Simulation summary

According to HSE06 hybrid DFT, the Hf-W-Al compound Hf₂WAl₃ [R3̄m] (under uniaxial strain of +3% in the [0001] direction, other dimensions fixed) (remark: without LO-TO splitting) has a highest zone-center phonon frequency of 481 cm-1.
According to r2SCAN meta-GGA, the calcium ruthenium gallium nitride Ca₂RuGaN [P4/mmm] (remark: without LO-TO splitting) has a highest zone-center phonon frequency of 708 cm-1.
According to DFT (PBEsol), MgGa₂SiN₄ [I4̄2m] (remark: without LO-TO splitting) has a highest zone-center phonon frequency of 791 cm-1.
According to r2SCAN meta-GGA, the Ir-Rh-Pt compound IrRhPt₁₀ [I4/mmm] (remark: without LO-TO splitting) has a highest zone-center phonon frequency of 203 cm-1.